DFT results

Nb(110) with 3.3 Cl/nm² on the terrace, etch step *NbCl3 + *Cl → NbCl4(g) (the Nb is an adatom, and takes Cl from the terrace), 1.23 nm² cell | r2SCAN+rVV10 (remark: not checked against measurements; a higher saddle may lie on the way; the open-shell product is less sure; the saddle may be that of another motion) | overall barrier (largest rise from any state to a later one, desorption included) 6.02 eV
bixbyite In2O3(111) with a bridging hydroxyl coverage of 3.4 OH/nm², reaction O-H* + InMe3 → O-InMe2* + CH4 (first ligand exchange), 1.78 nm² cell | ωB97M-V//r2SCAN+rVV10 (remark: r2SCAN+rVV10 missed its lab check on barriers; the path ends above the lowest product, and the step's own rise may be far lower) | overall barrier (largest rise from any state to a later one, desorption included) 1.05 eV
indiffusion of atomic hydrogen at the aluminum/ruthenium-terminated RuAl(110) surface, the most weakly bound atom of an adsorbed layer of 10.5 H atoms/nm² (8 per cell), with the others left on the surface, from its most stable site up to 2.15 Å deep to that 2.15 to 4.3 Å deep | r2SCAN+rVV10 on rescaled rev-vdW-DF2 geometries (remark: not checked against measurements; the slab may have a lower magnetic state) | overall barrier (without zero-point energy) 0.12 eV
S out-diffusion at the Cu(100) surface, 1.7 S atoms/nm², from its most stable site 2.15 to 4.3 Å deep to that on the surface | BEEF-vdW on rescaled rev-vdW-DF2 geometries (remark: not checked against measurements; the saddle leads to a state with a displaced host atom) | overall barrier (without zero-point energy) 0.08 eV
outward diffusive transport of boron at the stepped (211)-oriented Ir surface, 1.4 B atoms/nm², from its most stable site up to 2.15 Å deep to that on the surface | rev-vdW-DF2 (remark: not checked against measurements; the saddle leads to a state with a displaced host atom) | overall barrier (without zero-point energy) 0.63 eV | zero-point correction to the barrier -0.03 eV | rate prefactor (300 °C) 8.1e+12 s⁻¹
amorphous InGaZnO4 with 6.9×10¹⁴ OH/cm², reaction O-Hf(C5H5)(NMe2)2* + H2O → O-Hf(C5H5)(NMe2)(OH)* + HNMe2 (co-reactant's ligand exchange; following O-H* + HfCp(NMe2)3 → O-Hf(C5H5)(NMe2)2* + HNMe2; the grafted Hf is bonded to two O of the surface), 1.16 nm² cell | r2SCAN+rVV10 (remark: this method missed its lab check on barriers; a higher saddle may lie on the way; a lower path may exist; one patch of a glass that a learned potential made; the path ends above the lowest product, and the step's own rise may be far lower; the saddle may be that of another motion) | overall barrier (largest rise from any state to a later one, desorption included) 1.81 eV
AlN(10-10), with one F on each top Al and one H on each top N, etch step *Al + *NH2 + HBr(g) → *Al-Br + NH3(g) (HBr turning NH2 into NH3; once the site has reacted with 1 HBr), 0.93 nm² cell | HSE06-D3(BJ)//r2SCAN+rVV10 (remark: not checked against measurements; a higher saddle may lie on the way; a lower path may exist; includes a rearrangement after desorption; includes the relief of any strain from the step before; the reference surface relaxed to a lower form; the saddle covers only a later part of the step) | overall barrier (largest rise from any state to a later one, desorption included) 3.01 eV
fluorinated m-HfO2(-111) with 18.3 F/nm², ligand transfer F* + HBr → Br* + HF, which hands Br to a top Hf atom (originally bonded to 5 F and 3 O), 1.31 nm² cell | RPBE//r2SCAN+rVV10 (remark: r2SCAN+rVV10 missed its lab check on barriers; a higher saddle may lie on the way; a lower path may exist; a surface atom is also pulled from its site; other bonds change too; the product has a lower form; the saddle covers only part of the step; the starting site has a lower form; the surface is metastable, as it has a lower form) | overall barrier (largest rise from any state to a later one, desorption included) 0.28 eV
otherwise clean GaSb(110), reaction C2H5* → H* + C2H4(g) (β-hydride elimination; the group's β H atom goes to a surface Sb atom that is three or more bonds from its site) at two bonded surface atoms (Ga-C2H5 and bare Sb), 1.58 nm² cell | rev-vdW-DF2//r2SCAN+rVV10 (remark: not checked against measurements; the path ends above the lowest product, and the step's own rise may be far lower) | overall barrier (largest rise from any state to a later one, desorption included) 1.94 eV
fluorinated hexagonal wurtzite (P6_3mc) ZnO(10-10) with 11.9 F/nm², ligand transfer F* + CF3COOH → CF3COO* + HF, which hands CF3COO to a top Zn atom (originally bonded to 4 F and 1 O), 1.34 nm² cell | r2SCAN+rVV10 (remark: this method missed its lab check on barriers; a lower path may exist; the barrier may be largely the molecule's release from another site; the product has a lower form; the saddle may be that of another motion; the surface is metastable, as it has a lower form) | overall barrier (largest rise from any state to a later one, desorption included) 1.05 eV
outward diffusion of F at the Al-terminated Al3Ti(110) surface, the most weakly bound atom of an adsorbed layer of 5.7 F atoms/nm² (4 per cell), with the others left on the surface, from its most stable site up to 2.15 Å deep to that on the surface | BEEF-vdW on rescaled rev-vdW-DF2 geometries (remark: not checked against measurements; a lower route may have been missed) | overall barrier (without zero-point energy) 1.17 eV
inward diffusion of C at the ferromagnetic Ni(111) surface, 2.1 C atoms/nm², from its most stable site up to 2.15 Å deep to that 2.15 to 4.3 Å deep | rev-vdW-DF2 (remark: this method missed its lab check) | overall barrier (without zero-point energy) 2.25 eV | zero-point correction to the barrier -0.01 eV | rate prefactor (300 °C) 7.6e+12 s⁻¹
near-surface diffusion of B away from the bulk in Si/Ti-terminated Ti5Si3(0001), 2.1 B atoms/nm², from its most stable site up to 2.15 Å deep to that on the surface | rev-vdW-DF2 (remark: not checked against measurements) | overall barrier (without zero-point energy) 2.48 eV | zero-point correction to the barrier -0.02 eV | rate prefactor (300 °C) 7.9e+12 s⁻¹
O migration toward the Si-terminated (021) face of ZrSi2 from below, axes c < a < b, the most weakly bound atom of an adsorbed layer of 9.8 O atoms/nm² (6 per cell), with the others left on the surface, from its most stable site up to 2.58 Å deep to that on the surface | RPBE on rescaled rev-vdW-DF2 geometries (remark: not checked against measurements; metastable, as a structure with a displaced host atom lies lower; magnetic, but relaxed without spin) | overall barrier (without zero-point energy) 0.27 eV
Si(100)-(2×1), with one H on each dimer atom, reaction Si-H* + Ni(iPr-amd)2 → Si-Ni(iPr-amd)* + HiPr-amd (ligand exchange on a hydrogen-ended surface; iPr-amd = N,N'-diisopropylacetamidinato), 1.18 nm² cell | rev-vdW-DF2//r2SCAN+rVV10 (remark: not checked against measurements; a lower path may exist; a spin crossing wasn't calculated) | overall barrier (largest rise from any state to a later one, desorption included) 1.30 eV
B diffusion toward the surface at the Si-terminated (011) face of RhSi in the MnP-type structure, axes b < a < c, 1.3 B atoms/nm², from its most stable site 2.15 to 4.3 Å deep to that up to 2.15 Å deep | r2SCAN+rVV10 on rescaled rev-vdW-DF2 geometries (remark: not checked against measurements) | overall barrier (without zero-point energy) 1.16 eV